{"formula": "zirconium niobium sulfide Zr6NbS8", "sg": "P-6m2, No. 187", "xc": "r2SCAN meta-GGA", "formation enthalpy [eV atom⁻¹]": -1.72}
{"formula": "gold aluminum rhodium oxide Au2AlRhO4", "sg": "P-3m1, No. 164", "xc": "r2SCAN meta-GGA", "formation enthalpy [eV atom⁻¹]": -1.36}